With MS1, we obtain for vanadium(III) chloride (P-31m) a largest atomic spin magnetic moment of 1.867 μB.